First-principles data

Within PBE, the (110) surface of gallium monoarsenide (GaAs) (6.1 Å thick film) is found to have a surface energy per unit area of 0.60 J/m². Experiment gives it a surface energy of 0.73 J/m² (single crystal, (110) face, indentation bend fracture).

Within PBEsol, the ZrPtGe2(100) surface in Pmn2_1, #31 (6.1 Å thick film) is found to have a surface energy per unit area of 1.34 J/m².

the Ge2N2O(010) surface in Cmc2_1, #36 (8.7 Å thick film) was studied in PBEsol, where its surface energy per unit area equals 1.62 J/m².

Within PET-OMat-S (machine-learned potential), the PdAuSn8(010) surface in C222, #21 (17.4 Å thick film) is found to have a surface energy per unit area of 0.30 J/m².

the InGaTe5(100) surface in I-4, #82 (7.9 Å thick film) was studied in RPBE (remark: doubtful: it includes the strain energy of another functional's geometry), where its surface energy per unit area equals 0.00 J/m².

Within PW91, the SnGe2SeTe2(010) surface in Cm, #8 (6.3 Å thick film) (remark: doubtful: it includes the strain energy of another functional's geometry) is found to have a surface energy per unit area of 0.30 J/m².

the TaNbN(100) surface in P4/nmm, #129 (6.3 Å thick film) was studied in PET-MAD-S 1.6 (machine-learned potential), where its surface energy per unit area equals 2.87 J/m².

the ordered Ga0.5Al0.5As(11-20) surface in P3m1, #156 (4.0 Å thick film) was studied in LDA (remark: doubtful: it includes the strain energy of another functional's geometry), where its surface energy per unit area equals 0.71 J/m².

Within r2SCAN+D3(BJ), the CuPt-ordered InAs0.5Sb0.5(11-20) surface in R3m, #160 (6.7 Å thick film) (remark: doubtful: it includes the strain energy of another functional's geometry) is found to have a surface energy per unit area of 0.61 J/m².

Within PET-OMAD-S+D3(BJ) (machine-learned potential), the NaNbSe2(11-20) surface in P6_3/mmc, #194 (7.0 Å thick film) is found to have a surface energy per unit area of 1.50 J/m².

The (101) surface of Pt3Al in I4/mcm (6.7 Å film) was studied in PET-OMAD-S (machine-learned potential), where its surface energy per unit area equals 1.70 J/m².

Within MACE-MPA-0+D3(BJ) (machine-learned potential), the anatase hafnium(IV) oxide(110) surface (7.1 Å thick film) is found to have a surface energy per unit area of 1.98 J/m².